r2SCAN meta-GGA run on cubic La6O12Sb4Te3 in Fd-3m, no. 227 finished: incompressibility = 84 GPa
r²SCAN+U run on monoclinic FO11V6 in C2, no. 5 finished: incompressibility = 223 GPa
r2SCAN meta-GGA run on orthorhombic CoMoNi6 in Amm2, no. 38 finished: N_4d(EF) of Mo in states/(eV·Mo atom) = 0.65, N_3d(EF) of Co in states/(eV·Co atom) = 0.85, N_3d(EF) of Ni in states/(eV·Ni atom) = 0.79
r2SCAN meta-GGA run on eta-CCo3W3 finished: magnetization = 0.69 T, spin polarization of the density of states at the Fermi level = -15 %